Se substituting for P in LaCo2SiP (I4mm) (1 in 5) was studied in rMS-RPBEl (remark: doubtful: it includes the strain energy of another functional's geometry), where its substitutional energy equals 0.72 eV.
Within rVV10, a freestanding sheet of Br2SeSr2 (No. 166) (N = 2 layers) is found to have a conduction band minimum below the vacuum level of 3.43 eV.
The point defect W_Nb (site 1 of 3) in Nb7Ti (No. 139) (1/28 substitution) was studied in r2SCAN, where its cell length a equals 4.662 Å, its lattice constant c equals 13.11 Å, its mean distance between the dopant and its 8 nearest neighbours equals 2.819 Å and its change in cell volume per atom equals -0.497 %.
The point defect Zn_Au (site 1 of 3) in Au3O6Sc (No. 2) (1/9 substitution) was studied in r²SCAN+rVV10, where its substitutional energy equals -1.51 eV.
Within HSE06, Co2Ga2Y (No. 139) is found to have a calculated energy band gap of 0.00 eV.
Within BLYP, Ba2S (No. 129) is found to have a DOS near EF (about ±0.4 eV) of 0.836 states/eV per atom.
Within TM, Na3FeF6 (P21/c) is found to have a highest spin moment of any atom of 4.188 μ_B.
Within LAK, the (1 1 0) La2MgO4 surface (No. 64) (10.0 Å thin film) is found to have a conduction band minimum below the vacuum level of 1.52 eV.
The point defect Lu_Sr in cubic perovskite O3SiSr (1/8 substitution) was studied in r2SCAN (remark: doubtful), where its total spin moment per cell equals 0.407 μ_B and its highest spin moment of any atom equals 0.034 μ_B.
Within PET-MAD-S 1.6 (machine-learned potential), MoN3W2 (No. 187) is found to have a VRH shear modulus G of 120.8 GPa, a polycrystalline Young's modulus (Hill) of 322.1 GPa, a stiffness matrix element C11 of 505.8 GPa, a stiffness matrix element C12 of 198.2 GPa, a stiffness matrix element C13 of 223.5 GPa and a stiffness matrix element C33 of 592.7 GPa.
Within r2SCAN, the (100) surface of WTi3C4 (I4/mmm) (6.4 Å film) is found to have an avg. NN distance rNN of 2.104 Å, a separation of the film's two opposite outermost atomic planes of 4.397 Å and a shortest interatomic distance of 1.977 Å.
The point defect Mg_Li in CaLiSi2 (No. 62) (dopant: Mg, 12.5%) was studied in LDA, where its DOS near EF (about ±0.4 eV) equals 0.273 states/eV per atom.
Within HSE06, the point defect Pd_Cu (6-fold site) in Cu5Sc (No. 191) (dopant: Pd, 3.33%) is found to have a DOS near EF (about ±0.4 eV) of 0.401 states/eV per atom.
Within PBEsol, the point defect Ga_i× in AgBa2Ga4Ge3 (No. 115) (pure-element reservoirs, 30-atom supercell) is found to have a formation enthalpy of 1.34 eV.
Within HSE06, the (1 0 0) BaO2Zn surface (No. 62) (11.9 Å thin film) is found to have a conduction band minimum below the vacuum level of 1.48 eV.
BiLa3Sb3Y (No. 71) was studied in r2SCAN (remark: doubtful: the average over energy may be far from the value at the Fermi level itself, and can even change the other way), where its DOS near EF (about ±0.4 eV) equals 0.122 states/eV per atom.
Within HSE06+D3, ordered GaTe0.375Se0.625 (No. 8) is found to have a mean atomic volume of 27.1 A^3/atom.
GaMgPd (No. 189) was studied in HSE06, where its DOS near EF (about ±0.2 eV) equals 0.280 states/eV per atom.
AuI (No. 63) was studied in r²SCAN+D3(BJ), where its calculated widest gap in the density of states around EF equals 1.779 eV and its calculated occupied-unoccupied gap equals 1.779 eV.
Si substituting for P (site 2 of 5) in In5AlP5Sb (P3m1) (1 in 15) was studied in r2SCAN, where its calculated widest gap in the density of states around EF equals 0.302 eV.
The point defect Sb_i× in Ga6InSb7 (No. 1) (28-site supercell) was studied in r2SCAN, where its maximum atomic displacement in the host lattice equals 2.066 Å.
Within r²SCAN+D3(BJ), the point defect Ga_Si (site 2 of 2) in As4BeMgSi2 (No. 82) (1/10 substitution) is found to have a substitutional energy of 0.17 eV.
Within HSE06, a neutral Nb-on-Ti antisite (site 1 of 2) in Nb2Ti3C5 (C2/m) (30-atom cell) is found to have a DOS near EF (about ±0.4 eV) of 0.240 states/eV per atom.
the (1 0 0) Al2As3B surface (No. 44) (11.2 Å thin film) was studied in LDA, where its IP equals 5.22 eV.